DFT results

r²SCAN+D4 gives tellurium disulfide (#13) a theoretical band gap of 1.6 eV.
DD-r²SCANH with spin-orbit coupling predicts that barium carbide (#65) has a theoretical band gap of 2.7 eV.
r²SCAN+U+rVV10 gives MnFe6In4AlO18 (#58) a theoretical band gap of 1.4 eV.
DFT-HSE06 gives CdFe2Te4 (#82) a theoretical band gap of 1.3 eV.
DFT-r2SCAN predicts that V2ZnSn2 (#12) has a theoretical band gap of 0.0 eV.
DD-r²SCANH with spin-orbit coupling predicts that LiPaUO6 (#12) has a theoretical band gap of 3.3 eV.
DFT-r2SCAN predicts that ordered Mg0.5Zn0.5Mn (#216) has a theoretical band gap of 0.0 eV.
r²SCAN+U+rVV10 predicts that ε-iron oxyhydroxide (#31) has a theoretical band gap of 2.2 eV.
r²SCAN+rVV10 gives Y2Rh3AuHg2 (#115) a theoretical band gap of 0.0 eV.
DFT-HSE06 predicts that Rb6MgSi8 (#205) has a theoretical band gap of 2.5 eV.
DFT-HSE06 predicts that ScBe4C2N (#160) has a theoretical band gap of 1.3 eV.
DFT-HSE06 predicts that K8Ag2MoS8 (#13) has a theoretical band gap of 1.3 eV.
r²SCAN+U gives Fe3Mo2O9 (#4) a theoretical band gap of 0.7 eV.
DFT-r2SCAN predicts that BaFeTe3 (#29) has a theoretical band gap of 0.0 eV.
r²SCAN+rVV10 predicts that Ba3Pb2Sn2Ge2 (P-1) has a theoretical band gap of 0.0 eV.
DFT-HSE06 predicts that chalcopyrite ZnGeSb2 (I-42d) has a theoretical band gap of 0.6 eV.
DFT-HSE06 gives SrAg2F4 (#139) a theoretical band gap of 2.1 eV.
DFT-r2SCAN predicts that CuZr2O5 (#2) has a theoretical band gap of 1.5 eV.
DFT-r2SCAN gives Hf2NbO6 (P21/c) a theoretical band gap of 0.5 eV.
DFT-HSE06 gives gallium antimonate (#113) a theoretical band gap of 3.0 eV.
GW (G0W0@r²SCAN) predicts that LiLu(NO3)4 (#82) (start: r²SCAN) has a theoretical band gap of 9.0 eV.
DFT-HSE06 gives Co2NBr (#5) a theoretical band gap of 1.8 eV.
DFT-HSE06 gives NiAs-type manganese(II) oxide a theoretical band gap of 3.0 eV. Experimentally, MnO (Fm-3m) has a band gap of 3.7 eV.
DFT-r2SCAN gives SrW2O7 (#1) a theoretical band gap of 0.0 eV.